Computed values

According to vdW-DF-C09, the (10-10) surface of HfN in P63/mmc (10.8 Å film) (remark: doubtful: it includes the strain energy of another functional's geometry) has an E_surf of 2.75 J/m^2.
According to r²SCAN, the (11-20) surface of HfSiC2 in R3m (8.3 Å film) has an E_surf of 1.64 J/m^2.
According to GGA-PBEsol, the (110) surface of PdIn in Pm-3m (13.8 Å film) has an E_surf of 0.95 J/m^2.
At the GGA-PBEsol level, Al2CTe (11-20) in No. 160 (7.2 Å film) shows an E_surf of 0.60 J/m^2.
At the PET-OMat-S (machine-learned potential) level, TiVO4 (100) in No. 65 (9.7 Å film) shows an E_surf of 0.71 J/m^2.
At the LDA level, AlB2-type HfB2 (11-20) (4.7 Å film) (remark: doubtful: it includes the strain energy of another functional's geometry) shows an E_surf of 4.03 J/m^2.
According to PBE+D4, LuAlO3 (11-20) in No. 161 (5.2 Å film) (remark: doubtful: it includes the strain energy of another functional's geometry) has an E_surf of 1.54 J/m^2.
At the optB88-vdW level, Ti2HfCN2 (010) in No. 44 (4.3 Å film) (remark: doubtful: it includes the strain energy of another functional's geometry) shows an E_surf of 1.85 J/m^2.